When the ruthenium iridium oxide RuIrO₄ (space group I4₁md) is calculated with MS-PBEl, the formation energy from the elements is -0.78 eV/atom.

We ran HSE on neutral antisite Al on the As sublattice (Al_{As}) in Al₄P₂AsSb (space group I4̄) (40-atom cell) (remark: doubtful) and found that its computed largest energy gap near the Fermi level is 0.616 eV.

When substitutional Si on the Ge site (Si_{Ge}) (site 2 of 3) in tin germanide Sn₃Ge₅ (space group Fmm2) (1 in 20) is calculated with HSE, the substitutional energy is 0.19 eV.

When substitutional Mo on the Ti site (Mo_{Ti}) in tetragonal magnesium orthotitanate (1 in 4) is calculated with M06-2X (remark: doubtful), the computed largest energy gap near the Fermi level is 5.657 eV.

When monoclinic FeAsO4 (space group P21/c) is calculated with GGA-PBEsol (remark: not the ground state), the total magnetic moment per atom is 0.83 μB/atom.

We ran HSE on a neutral vacancy on the Co sublattice (V_{Co}) (site 4 of 4) in intermetallic Ta₂NbWCo₈ (space group P3m1) (36-atom cell) and found that its DOS near E_F (about ±0.4 eV) is 0.451 states/eV per atom, its spin polarization near the Fermi level is 7.35 %, its total magnetic moment per cell is 51.44 μB and its highest spin magnetic moment among all atomic sites is 2.193 μB.

When substitutional In on the Ag site (In_{Ag}) in intermetallic SrMg₄AgZn₂ (space group R3̄m) (1 in 4) is calculated with HSE, the DOS near E_F (about ±0.4 eV) is 0.375 states/eV per atom.

We ran PET-OMat-S (machine-learned potential) on As substituting for Sn (site 1 of 6) in Sn3Ge2 (space group C2) (1 in 18) and found that its substitutional energy is 0.05 eV.

We ran r²SCAN on the (10-10) surface of Fe2Ge (space group P-62m) (22.8 Å film) and found that its workfunction is 4.62 eV.

We ran r²SCAN on substitutional N on the Se site (N_{Se}) in Zr₅Sb₃Se (space group P6₃/mcm) (1 in 4) and found that its DOS near E_F (about ±0.4 eV) is 0.523 states/eV per atom.

We ran r2SCAN+rVV10 on the (100) surface of YTiGe (space group I4/mmm) (6.0 Å film) and found that its total magnetic moment per atom is 0.55 μB/atom.

We ran AK13 on substitutional Ag on the Cu site (Ag_{Cu}) (site 5 of 5) in scandium copper oxide Sc₅Cu₅O₁₃ (space group P1) (1 in 10) and found that its total magnetic moment per cell is 4.001 μB and its highest spin magnetic moment among all atomic sites is 0.557 μB.

When the yttrium iridium oxide Y₆IrO₁₂ (space group R3̄) is calculated with optB88-vdW, the highest spin magnetic moment among all atomic sites is 1.553 μB.

When AlAuAg₇GeSb (space group Cm) is calculated with GGA-PBEsol, the formation energy from the elements is -0.01 eV/atom.

When a film, in (001) orientation, of intermetallic CaPd₂Sn (about 11 Å thick (on the ordered crystal's own axes), with Sr for the outermost Ca) is calculated with LDA, the computed energy gap is 0.00 eV.

We ran SevenNet-0 (machine-learned potential) on the Li₆AsSb (112̄0) surface (space group P6̄m2) (6.7 Å film) and found that its surface formation energy is 0.50 J/m2.

When M'-gadolinium tantalate is calculated with r²SCAN, the highest spin magnetic moment among all atomic sites is 6.751 μB.

We ran optB86b-vdW on SnMg₃STe₃ (space group Cm) and found that its energy at which optical absorption first reaches 10 per micrometre is 1.582 eV, its reflectance at 589 nm is 39.10 %, its RI at 589 nm is 3.823, its optical constant k at λ = 589 nm is 1.359, its RI at 193 nm is 1.380 and its optical constant k at λ = 193 nm is 2.418.

We ran r2SCAN+D3(BJ)+SOC on a neutral Ag vacancy in Mo5Ag2 (space group I4/mmm) (35-atom cell) and found that its DOS near E_F (about ±0.4 eV) is 0.682 states/eV per atom.

When a (112̄0) slab of mercury zinc telluride Hg₂Zn₃Te₅ (space group R3m) (4.4 Å film) is calculated with GGA-PBEsol, the ionization energy is 5.24 eV.

When the scandium iron cobalt carbide ScFeCo₂C (space group P4/mmm) is calculated with PBEsol+DMFT, the maximum long-time d-shell magnetic moment in the paramagnetic phase is 0.568 μB, the instantaneous d-shell moment (maximum over sites) is 1.794 μB and the m*/m_band is 1.875.

We ran r²SCAN on a sheet of PtSSe and found that its cell length a is 3.616 Å, its length of lattice vector b is 12.53 Å and its thickness between the outermost atoms is 2.873 Å.

When substitutional Co on the Ni site (Co_{Ni}) in yttrium nickel phosphide YNiP (space group P6₃/mmc) (1 in 12) is calculated with GGA-PBEsol, the DOS near E_F (about ±0.4 eV) is 0.510 states/eV per atom.

We ran rVV10 on an atomically thin sheet of BiSc₂SbTe₆ (space group Pm) (1 layer) and found that its computed energy gap is 1.13 eV.

We ran r²SCAN on GaBNP (space group Pmc2₁) and found that its cell length a is 3.231 Å, its length of lattice vector b is 5.682 Å and its unit-cell edge length c is 5.146 Å.

We ran r²SCAN on substitutional Si on the P site (Si_{P}) (4-fold site) in rubidium zinc phosphide RbZn₄P₃ (space group R3̄m) (1 in 12) and found that its cell length a is 4.024 Å, its unit-cell edge length c is 35.47 Å, its average bond length at the dopant site (4 nearest neighbors) is 2.382 Å and its ΔV/V (per-atom volumes) is 0.750 %.

When Zn substituting for Ga (site 2 of 3) in InGaN2 (space group Pm) (1 in 6) is calculated with HSE (remark: doubtful: it includes the strain energy of another functional's geometry), the substitutional energy is 2.86 eV.

We ran MACE-MPA-0 (machine-learned potential) on the strontium calcium silicide SrCaSi (space group F4̄3m) and found that its bulk modulus B_0 is 34 GPa.

We ran GGA-PBEsol on a neutral vacancy on the vanadium sublattice (v_{V}) (next to 5 Al, 4 Co and 5 V) in intermetallic V₂CoAl (space group I4/mmm) (32-atom cell) and found that its DOS near E_F (about ±0.4 eV) is 0.961 states/eV per atom, its spin polarization near the Fermi level is 0.78 % and its highest spin magnetic moment among all atomic sites is 0.415 μB.

When substitutional P on the Te site (P_{Te}) (site 1 of 3) in Ag₈SeTe₃ (space group P1) (1 in 6) is calculated with GGA-PBEsol, the computed HOMO-LUMO energy gap ΔE_HL is 0.000 eV.

When substitutional Pb on the Ge site (Pb_{Ge}) (site 1 of 3) in Co₆HfGe₄Si₂ (space group P312) (1 in 12) is calculated with r²SCAN, the cell length a is 4.991 Å, the unit-cell edge length c is 7.664 Å, the average bond length at the dopant site (6 nearest neighbors) is 2.519 Å and the ΔV/V (per-atom volumes) is 2.271 %.

When the (110) surface of Y5Ir4Ni (space group P4/mmm) (9.4 Å film) is calculated with r²SCAN, the workfunction is 3.53 eV.